Simulation summary

Formula  Space group  Method  Hole conductivity effective mass at p = 10²¹ cm⁻³ and 600 K [m0]  Seebeck coefficient at 600 K and a hole concentration of 10²¹ cm⁻³ in the constant relaxation time approximation [uV/K]  Best-to-worst-axis S²σ ratio at 600 K, at the electron concentration that maximises the best-axis S²σ  Ratio of the maximum p-type power factor along the best axis to the worst-axis power factor at the same carrier concentration and 600 K  Fermi surface complexity factor at an electron concentration of 10²¹ cm⁻³ and 600 K  p-type Fermi surface complexity factor Nv*K* (10²¹ cm⁻³, 600 K)
Li3Ti5Co3Ni2Ge5  C2, monoclinic  Boltzmann transport at a constant relaxation time (r²SCAN's bands fitted to HSE06's, with spin-orbit coupling)  2.48  235  3.5  1.3  1.2  4.2